[r²SCAN] Ni3 Sc2 Si3 Zr1 in P-6m2 (remark: the magnetic order is undecided): largest atomic moment = 0.15 μB, magnetisation = 0.03 T, size of the spin polarisation at Fermi level = 12 %, lead of parallel spins over the best other order = 0.0 meV per magnetic atom